formula & symmetry & case & functional & electronic heat capacity coefficient calculated with r2SCAN, after any correction for spin-orbit interaction [mJ/(mol K²)] \\
\hline
tetragonal B12Li & No. 121 & spin-orbit: if heavy & r2SCAN with the coupling to phonons & 23.78 \\
hexagonal Ge3Zr5 & No. 193 & - & r2SCAN with the coupling to phonons & 9.37 \\
hexagonal Li2Nb3O6 & No. 193 & spin-orbit: if heavy & r2SCAN with the coupling to phonons & 8.72 \\
trigonal N12Zr11 & No. 164 & spin-orbit: if heavy & r2SCAN with the coupling to phonons & 25.59 \\
rhombohedral SSe3Y4 & No. 166 & - & r2SCAN with the coupling to phonons & 10.91 \\
cubic Ba3Nb4O12 & No. 229 & - & r2SCAN with the coupling to phonons & 10.89 \\